According to DFT-r2SCAN, LaTi4Sb12 (Im-3) (remark: the magnetic order is undecided) has a magnetic moment per atom of 0.05 μ_B/atom.
At the DFT-r2SCAN level, tetragonal Sr2ScCrAsO3 (P4/nmm, #129) shows a magnetic moment per atom of 0.00 μ_B/atom.
According to DFT-r2SCAN, monoclinic Cs2TeI4Cl2 (C2/m, #12) has a magnetic moment per atom of 0.00 μ_B/atom.
At the r2SCAN+rVV10 level, trigonal Cu2Pd3Te4 (P-3m1, #164) shows a magnetic moment per atom of 0.00 μ_B/atom.
At the DFT-r2SCAN level, cubic Sr5Ti3Si16N28 (P-43m, #215) shows a magnetic moment per atom of 0.04 μ_B/atom.
According to DFT-r2SCAN, monoclinic Li4CoFeS4 (Pm, #6) has a magnetic moment per atom of 0.00 μ_B/atom.
According to r2SCAN+rVV10, monoclinic PdCrSe3 (P21/m, #11) (remark: the magnetic order is undecided) has a magnetic moment per atom of 0.63 μ_B/atom.
At the DFT-r2SCAN level, Fe2Co2B (Pmmn) (remark: the magnetic order is undecided) shows a magnetic moment per atom of 1.53 μ_B/atom.
According to DFT-r2SCAN, orthorhombic Ga2SiS5 (C2221, #20) has a magnetic moment per atom of 0.00 μ_B/atom.
At the r2SCAN+rVV10 level, NaHg4SbTe3 (I-4c2) shows a magnetic moment per atom of 0.00 μ_B/atom.
According to DFT-r2SCAN, orthorhombic ZnTa2N4 (Pnma, #62) has a magnetic moment per atom of 0.00 μ_B/atom.
According to DFT-r2SCAN, tetragonal Nb4B (P42/mnm, #136) has a magnetic moment per atom of 0.00 μ_B/atom.
At the r2SCAN+rVV10 level, Cu2PSe4F (I4/mmm) shows a magnetic moment per atom of 0.00 μ_B/atom.
According to DFT-r2SCAN, tetragonal ZnGa2SiAs4 (I-42m, #121) has a magnetic moment per atom of 0.00 μ_B/atom.
According to r2SCAN+U, Ruddlesden-Popper Ca2MnO4 (I41/acd, #142) has a magnetic moment per atom of 0.00 μ_B/atom.
At the DFT-r2SCAN level, orthorhombic LiO2 (Pbca, #61) (remark: the magnetic order is undecided) shows a magnetic moment per atom of 0.00 μ_B/atom.